Q: What does r2SCAN give for NiAu2Zn in Fm-3m?
A: The DOS(EF) is 0.44 per eV per atom.

Task: estimate the r2SCAN result for tetragonal Pd9Zn2Sb in P4/mmm, #123.
Answer: DOS(EF) 0.83 per eV per atom

Task: estimate the r2SCAN result for monoclinic Rb7Au4H in C2/m, #12.
Answer: DOS(EF) 0.51 per eV per atom

Q: What does r2SCAN give for ScNiRhSn in F-43m?
A: The DOS(EF) is 0.49 per eV per atom.

Task: estimate the r2SCAN result for Y2Mo3Ge4 in P21/c.
Answer: DOS(EF) 0.35 per eV per atom

Task: estimate the r2SCAN result for orthorhombic Sc2Mn3Si5 in Ibam, #72.
Answer: DOS(EF) 0.23 per eV per atom

Task: estimate the r2SCAN result for hexagonal SrAgSi in P-6m2, #187.
Answer: DOS(EF) 0.58 per eV per atom

Q: What does r2SCAN+U give for monoclinic EuCo3O6 in C2/m, #12?
A: The DOS(EF) is 0.22 per eV per atom.